When NiVSi3 in P2/m is calculated with DFT-r2SCAN (remark: doubtful), the ΔEf is -0.1 eV atom⁻¹.
When CuAg9 in C2/m (pressurized to 4 GPa) is calculated with DFT-PBEsol, the volume is 16 Å3/atom.
We ran LAK on RhHfSr2O6 in Fm-3m (pressurized to 10 GPa) and found that its mean density of states in a window of roughly ±0.2 eV centred on EF is 0.496 states/eV per atom.
When CuCoTi in I4mm (pressurized to 2.5 GPa) is calculated with DFT-PBEsol, the total magnetic moment per atom is 0.1 Bohr magnetons per atom.
When La3Co2NiSn3 in P-62m is calculated with SG4, the mean density of states in a window of roughly ±0.2 eV centred on EF is 0.672 states/eV per atom.
When C4H6Te2 in Fdd2 is calculated with HSE06+D3(BJ), the calculated band gap is 3.4 eV.
When ordered Cd0.25Mg0.75S0.625Te0.375 in P3m1 is calculated with TASK, the hole effective mass (harmonic mean over directions) is 0.419 m_e.
We ran SevenNet-0 (machine-learned potential) on Ni2PdIn4 in R-3m and found that its min. optical phonon freq. at Γ (imag. as negative) is 64.00 cm^-1.
When Pb4CdSe2Te3 in R3m is calculated with DFT-HSE06, the volume is 31 Å3/atom.
We ran AM05 on ZrCo3 in Pm-3m (on the lattice of ZrIr3) and found that its mean density of states in a window of roughly ±0.2 eV centred on EF is 1.417 states/eV per atom, its average band velocity magnitude at EF is 2.031 10⁵ m/s, its spin polarization near EF is -91.99 % and its maximum atom-resolved spin moment is 1.102 μB.
When VLaSe4 in I41/a is calculated with PET-OMAD-S (machine-learned potential), the arithmetic mean of the Voigt and Reuss shear moduli is 14.02 GPa, the Young's modulus (Voigt–Reuss–Hill average) is 38.20 GPa, the second-order elastic constant C11 is 64.03 GPa, the second-order elastic constant C12 is 35.23 GPa, the second-order elastic constant C13 is 39.73 GPa and the second-order elastic constant C33 is 59.87 GPa.
We ran PET-OMat-S (machine-learned potential) on BaKAs in P-62m and found that its B0 is 24 GPa.
When ordered W0.5Mo0.5IrCo2 in Amm2 (+1% biaxial (001) strain at constant perpendicular cell length) is calculated with MACE-MPA-0 (machine-learned potential), the strain energy Es is 5.356 meV per atom and the average of the two in-plane principal stresses (tension taken as positive) is 6.537 GPa.
When GaCuPdBa in R3m is calculated with DFT-HSE06 (remark: without LO-TO splitting), the highest optical phonon frequency at Γ is 193 cm^-1.
We ran DFT-r2SCAN on GaScO3 in R3m and found that its calculated minimum direct band gap is 2.654 eV.
We ran HSE06+D3(BJ) on C18H16S2 in P21/c and found that its calculated band gap is 3.5 eV.